First-principles data

- Ba-Sr-Ca compound Ba₂Sr₂Ca₃ (P1̄, No. 2): PET-OMAD-S (machine-learned potential) formation energy per atom 0.0 eV atom⁻¹
- lanthanum iridium boride La₂Ir₅B₄ (Fmmm, No. 69), Ag_Ir center (site 2 of 3), 1 in 15: OFR2 (remark: doubtful: it includes the strain energy of another functional's geometry) substitution energy 2.6 eV